compound & symmetry & method & result \\
\hline
ZnHf(SO$_{4}$)$_{3}$ & R3c, #161 & DFT-r2SCAN & hole mass (in the ab plane) 10 m_e; hole mass (along c) 5.6 m_e \\
Ca2AgAl & P4/mmm & DFT-r2SCAN & resistivity times mean free path along worst axis 12.5 ×10⁻¹⁶ Ω m² \\